compound & symmetry & theory & remark & result & measured \\
\hline
PdSb$_{2}$ & Pa$\bar{3}$, #205 & r2SCAN & - & calculated band gap in the presence of spin-orbit coupling 0.00 eV & band gap 0 eV (a metal, no gap) \\
VNiPt3 & C2/c & r2SCAN & - & abs(C$_{Q}$) for Ni 4.63 MHz; highest pure quadrupole resonance frequency of nickel 2.48 MHz & - \\
MnRhZn$_{2}$ & Fm$\bar{3}$m, #225 & r2SCAN & metallic, and in good metals electrons carry most of the heat & B/G 2.63; longitudinal sound velocity v$_{L}$ 4.99 km/s; transverse speed of sound 2.51 km/s; Debye sound velocity v$_{D}$ 2.81 km/s; θ$_{Debye}$ 351 K; amorphous limit of the lattice thermal conductivity 0.98 W/(m·K) & - \\
LiO$_{2}$ & Immm, #71 & r2SCAN & - & d$_{NN}$(O–O) 1.33 Å; first-neighbor distance r(Li–O) 2.14 Å & - \\
NiGa2S4 & P-3m1 & r²SCAN+rVV10 & - & volume 19 Å^3/atom & - \\
Rb$_{2}$TlTaS$_{4}$ & I$\bar{4}$, #82 & r²SCAN+rVV10 & - & EFG tensor eigenvalue V$_{zz}$ for Tl 26.1 ×10²¹ V/m²; asymmetry parameter of the electric field gradient at Tl 0.00; EFG tensor eigenvalue V$_{zz}$ for Ta 5.96 ×10²¹ V/m²; asymmetry parameter of the electric field gradient at Ta 0.00; abs(C$_{Q}$) for Ta 457 MHz; highest pure quadrupole resonance frequency of tantalum 97.8 MHz & - \\
Y$_{2}$MgCo$_{5}$B$_{2}$ & P4/mbm, #127 & r2SCAN & - & plasma frequency ω$_{p}$ 2.79 eV; root-mean-square Fermi velocity 2.80 ×10⁵ m/s; product of electrical resistivity ρ and carrier mean free path λ 19.0 ×10⁻¹⁶ Ω m²; plasma frequency along the direction where it is lowest 2.21 eV; maximum Drude plasma frequency 3.69 eV; resistivity scaling figure of merit ρλ for the best axis 11.2 ×10⁻¹⁶ Ω m² & - \\
LuCo$_{2}$Ge$_{2}$ & I4/mmm, #139 & r2SCAN & - & abs(C$_{Q}$) for Co 29.4 MHz; highest pure quadrupole resonance frequency of cobalt 6.30 MHz; EFG tensor eigenvalue V$_{zz}$ for Ge 5.91 ×10²¹ V/m²; asymmetry parameter of the electric field gradient at Ge 0.00; abs(C$_{Q}$) for Ge 28.0 MHz; highest pure quadrupole resonance frequency of germanium 4.67 MHz & - \\
Au2AsP2 & C2/m & r2SCAN & - & real dielectric function ε$_{1}$(633 nm) 15; imaginary relative permittivity (2nk) at 633 nm 15 & - \\
CaYPt2Ga4 & Amm2 & r2SCAN & - & density of states at the Fermi level 0.40 per eV per atom & - \\
C8H4Cl12CuN6 & P-1 & r²SCAN+rVV10 & - & E(VB) − E(VB−1) in the spin channel of the valence-band maximum 0.85 eV; energy distance to the opposite-spin VBM 0.67 eV & - \\
RbMoF$_{4}$ & P2$_{1}$/c, #14 & r²SCAN+U & - & average Bader volume per Rb atom 26.0 Å³; average Bader volume per Mo atom 13.1 Å³; average Bader volume per F atom 15.1 Å³ & - \\
CaZnSnO$_{4}$ & Imma, #74 & r2SCAN & - & m*$_{h}$,a 0.79 mₑ; m$_{h}$* (∥ b) 14 mₑ; hole mass parallel to the c-axis 39 mₑ & - \\
CaPd$_{2}$Bi$_{3}$ & Pmc2$_{1}$, #26 & r²SCAN+rVV10 & - & interband contribution to ε$_{2}$ at 0.5 eV 123; interband contribution to ε$_{2}$ at 0.75 eV 60; interband contribution to ε$_{2}$ at 1 eV 38; interband contribution to ε$_{2}$ at 1.25 eV 36; interband contribution to ε$_{2}$ at 1.5 eV 26; interband contribution to ε$_{2}$ at 2 eV 20 & - \\
YScZr2P4 & P2/m & r2SCAN & - & Y 4d partial density of states at the Fermi level per eV per Y atom 0.33; Sc 3d partial density of states at the Fermi level per eV per Sc atom 0.44; Zr 4d partial density of states at the Fermi level per eV per Zr atom 0.85; P 3p partial density of states at the Fermi level per eV per P atom 0.12 & - \\
Mg$_{9}$In$_{2}$Ga & P4/mmm, #123 & r2SCAN & - & interband contribution to ε$_{2}$ at 3 eV 6.8; interband contribution to ε$_{2}$ at 5 eV 1.1 & - \\
K2ReBr6 & C2/m & r²SCAN+rVV10 & - & first-neighbor distance r(Re–Br) 2.52 Å; first-neighbor distance r(K–Br) 3.31 Å & - \\
C$_{12}$H$_{12}$N$_{2}$O$_{2}$S$_{2}$Zn & Fdd2, #43 & r²SCAN+rVV10 shifted to the HSE06 gap & - & refractive index for 589 nm light polarised parallel to the a-axis 1.85; b-axis refractive index at 589 nm 2.27; refractive index at 589 nm for light polarized along c 1.99 & - \\
TiAu$_{3}$Al & Pm$\bar{3}$m, #221 & r2SCAN & - & magnetization M 0.0 Bohr magnetons per atom & - \\
MgNbPt$_{6}$ & P4/mmm, #123 & r2SCAN & - & first-neighbor distance r(Nb–Pt) 2.76 Å; d$_{NN}$(Pt–Pt) 2.76 Å; first-neighbor distance r(Mg–Pt) 2.80 Å & - \\
Ba$_{2}$RhIrSn$_{4}$ & Amm2, #38 & r2SCAN & - & Ba 5d partial density of states at the Fermi level per eV per Ba atom 0.36; Rh 4d partial density of states at the Fermi level per eV per Rh atom 0.47; Ir 5d partial density of states at the Fermi level per eV per Ir atom 0.50; Sn 5s partial density of states at the Fermi level per eV per Sn atom 0.041; Sn 5p partial density of states at the Fermi level per eV per Sn atom 0.35 & - \\
MgZr$_{4}$Co$_{5}$ & P4/mmm, #123 & r2SCAN & - & plasma frequency ω$_{p}$ 3.21 eV; root-mean-square Fermi velocity 3.44 ×10⁵ m/s; product of electrical resistivity ρ and carrier mean free path λ 19.1 ×10⁻¹⁶ Ω m²; plasma frequency along the direction where it is lowest 2.01 eV; maximum Drude plasma frequency 3.66 eV; resistivity scaling figure of merit ρλ for the best axis 14.7 ×10⁻¹⁶ Ω m² & - \\
Li$_{4}$MnNb$_{2}$WO$_{12}$ & P1, #1 & r²SCAN+U shifted to the HSE06 gap & - & refractive index in the long-wavelength limit 2.32; ε$_{∞}$ 5.36; refractive index at a wavelength of 589 nm 2.43; Δn(λ → ∞) 0.055; optical birefringence at 589 nm 0.070; Abbe number V$_{d}$ 15 & - \\
C$_{36}$H$_{36}$N$_{2}$Si$_{2}$ & P$\bar{1}$, #2 & r²SCAN+rVV10 shifted to the HSE06 gap & - & real part of the refractive index at 589 nm with the electric field 42° off the b axis 1.73; index of refraction at 589 nm along a principal axis tilted 26° from a 1.98; refractive index at 589 nm at 33° to the c axis 2.53 & - \\